Simulation summary

Within r2SCAN+rVV10, antipolar orthorhombic (Pbca) ZrO2 (clamped to the polar phase's (111) plane at +3% biaxial strain, in its own lowest orientation) is found to have an effective coordination number (ECN) of Zr of 6.8, an average bond length of Zr of 2.169 angstrom, an effective coordination number (ECN) of O of 3.4 and an average bond length of O of 2.169 angstrom.